Computed values

When Ca/Ti co-substituted wurtzite GaN with cation-site fractions of 4.17% Ca and 4.17% Ti (unstressed, disorder represented by a single Ga44Ca2Ti2N48 quasirandom cell) is calculated with r2SCAN+rVV10, the mean Born effective charge of N (perpendicular to c) is -2.67 e and the mean Born effective charge of N (along c) is -2.82 e.

We ran r2SCAN+rVV10 on Ca/Si co-substituted wurtzite AlN with cation-site fractions of 8.33% Ca and 8.33% Si ((0001)-oriented film at -3% biaxial strain, single Al40Ca4Si4N48 special quasirandom structure) and found that its mean Born effective charge of N (perpendicular to c) is -2.56 e and its mean Born effective charge of N (along c) is -2.70 e.

When Mg/Sn co-substituted wurtzite GaN with cation-site fractions of 8.33% Mg and 8.33% Sn (unstressed, disorder represented by a single Ga40Mg4Sn4N48 quasirandom cell) is calculated with r2SCAN+rVV10, the mean Born effective charge of N (perpendicular to c) is -2.63 e and the mean Born effective charge of N (along c) is -2.77 e.

When Ca/Nb co-substituted wurtzite GaN with cation-site fractions of 4.17% Ca and 2.08% Nb (unstressed, disorder represented by a single Ga45Ca2NbN48 quasirandom cell) is calculated with r2SCAN+rVV10, the mean Born effective charge of N (perpendicular to c) is -2.66 e and the mean Born effective charge of N (along c) is -2.80 e.

When wurtzite Al0.75Sc0.25N with 12.5% Y on the cation sublattice (unstressed, disorder represented by a single Al30Sc12Y6N48 quasirandom cell) is calculated with r2SCAN+rVV10, the mean Born effective charge of N (perpendicular to c) is -2.80 e and the mean Born effective charge of N (along c) is -2.98 e.

When wurtzite Al0.83Sc0.17N with 16.7% Lu on the cation sublattice (unstressed, disorder represented by a single Al32Sc8Lu8N48 quasirandom cell) is calculated with r2SCAN+rVV10, the mean Born effective charge of N (perpendicular to c) is -2.73 e and the mean Born effective charge of N (along c) is -2.89 e.

We ran r2SCAN+rVV10 on wurtzite AlN with Mg on 12.5% of the cation sites and Sn on 12.5% of the cation sites (stress-free, one quasi-random Al36Mg6Sn6N48 cell) and found that its mean Born effective charge of N (perpendicular to c) is -2.54 e and its mean Born effective charge of N (along c) is -2.70 e.

We ran r2SCAN+rVV10 on Zn/Ti co-substituted wurtzite AlN with cation-site fractions of 16.7% Zn and 16.7% Ti ((0001)-oriented film at +1% biaxial strain, single Al32Zn8Ti8N48 special quasirandom structure) and found that its mean Born effective charge of N (perpendicular to c) is -2.68 e and its mean Born effective charge of N (along c) is -2.87 e.

We ran r2SCAN+rVV10 on Mg/Nb co-substituted wurtzite GaN with cation-site fractions of 16.7% Mg and 8.33% Nb (unstressed, disorder represented by a single Ga36Mg8Nb4N48 quasirandom cell) and found that its mean Born effective charge of N (perpendicular to c) is -2.66 e and its mean Born effective charge of N (along c) is -2.81 e.

We ran r2SCAN+rVV10 on Zn/Zr co-substituted wurtzite AlN with cation-site fractions of 25% Zn and 25% Zr (unstressed, disorder represented by a single Al24Zn12Zr12N48 quasirandom cell) and found that its mean Born effective charge of N (perpendicular to c) is -2.81 e and its mean Born effective charge of N (along c) is -3.01 e.

We ran r2SCAN+rVV10 on In/Gd co-substituted wurtzite AlN with cation-site fractions of 4.17% In and 4.17% Gd (unstressed, disorder represented by a single Al44In2Gd2N48 quasirandom cell) and found that its mean Born effective charge of N (perpendicular to c) is -2.58 e and its mean Born effective charge of N (along c) is -2.73 e.

When Zn/Hf co-substituted wurtzite AlN with cation-site fractions of 4.17% Zn and 4.17% Hf (unstressed, disorder represented by a single Al44Zn2Hf2N48 quasirandom cell) is calculated with r2SCAN+rVV10, the mean Born effective charge of N (perpendicular to c) is -2.56 e and the mean Born effective charge of N (along c) is -2.73 e.

We ran r2SCAN+rVV10 on wurtzite AlN with Li on 8.33% of the cation sites and Hf on 16.7% of the cation sites (stress-free, one quasi-random Al36Hf8Li4N48 cell) and found that its mean Born effective charge of N (perpendicular to c) is -2.63 e and its mean Born effective charge of N (along c) is -2.82 e.

When wurtzite Al0.67Sc0.33N with 8.33% Y on the cation sublattice ((0001)-oriented film at +3% biaxial strain, single Al28Sc16Y4N48 special quasirandom structure) is calculated with r2SCAN+rVV10, the mean Born effective charge of N (perpendicular to c) is -2.82 e and the mean Born effective charge of N (along c) is -3.09 e.

We ran r2SCAN+rVV10 on Zn/Ta co-substituted wurtzite AlN with cation-site fractions of 33.3% Zn and 16.7% Ta (unstressed, disorder represented by a single Al24Zn16Ta8N48 quasirandom cell) and found that its mean Born effective charge of N (perpendicular to c) is -2.65 e and its mean Born effective charge of N (along c) is -2.90 e.

We ran r2SCAN+rVV10 on Mg/Zr co-substituted wurtzite AlN with cation-site fractions of 16.7% Mg and 16.7% Zr ((0001)-oriented film at +2% biaxial strain, single Al32Mg8Zr8N48 special quasirandom structure) and found that its mean Born effective charge of N (perpendicular to c) is -2.69 e and its mean Born effective charge of N (along c) is -2.93 e.